Calculated properties

Cu in Fm-3m, (111) cleavage with Mn replacing Cu atoms at the fracture plane, 6.03 Mn atoms/nm² (1 per 3 primitive surface cells), charge-neutral supercell, cleaved between atomic layers 2.06 Å apart by r²SCAN (remark: not checked against measurements) => change in unrelaxed cleavage energy per Mn atom with respect to the pristine crystal -0.03 eV, ideal cleavage strength (rigid separation) 22.0 GPa, relative change in peak traction with respect to the pure crystal -0.4 %